At the r2SCAN+rVV10 level, AsSn<sub>2</sub>Te in #166 shows a volume per atom of 28.4 Å3/atom. According to r2SCAN+rVV10, Rh<sub>2</sub>Sb<sub>2</sub>SnZr in #115 has a formation energy from the elements of -0.73 eV/atom. According to r2SCAN, Ir<sub>2</sub>NY<sub>4</sub> in #227 has a calculated energy gap of 0.00 eV. According to r2SCAN, Ni2Cu5Sn6Sb2 in P-3m1 has a mass per unit volume of 8.17 g/cm^3, a signed distance to the hull of all other phases (positive above) of 42 meV per atom, an E<sub>coh</sub> per atom of 3.59 eV/atom and an electronic density of states at the Fermi level N(E<sub>F</sub>) of 0.33 per eV per atom. At the r2SCAN level, NaTa6C6 in I4/mmm shows a formation energy from the elements of -0.55 eV/atom. According to r2SCAN, Ra2Ni9B6 in R-3c has a mass per unit volume of 8.23 g/cm^3, a signed distance to the hull of all other phases (positive above) of 18 meV per atom, an E<sub>coh</sub> per atom of 5.08 eV/atom and an electronic density of states at the Fermi level N(E<sub>F</sub>) of 0.36 per eV per atom. According to HSE06+D3, GeSi9 in R-3m has a total magnetic moment per atom of 0.00 μB/atom. According to r2SCAN, nickel monoselenide in #63 has a shear modulus of 41 GPa and an E-modulus of 107 GPa. According to DD-r2SCANH with spin-orbit coupling, Al<sub>2</sub>SrTe<sub>4</sub> in #97 has an E<sub>g</sub>^dir − E<sub>g</sub> (DD-r2SCANH) of 0.32 eV. At the r2SCAN level, the (111) facet of B<sub>4</sub>Sc in #127 shows a work function Φ of 3.72 eV. According to r2SCAN, tantalum(III) nitride in #38 has a formation energy from the elements of -1.33 eV/atom. In the lab, TaN (hexagonal) shows a formation enthalpy of -251 kJ/mol (298 K). At the r2SCAN+U level, potassium nickel phosphate in #33 shows a maximum on-site magnetic moment of 1.69 Bohr magnetons, a magnetic polarization J of 0.00 T and an E(lowest non-FM order) − E(FM) of -6 meV per magnetic atom.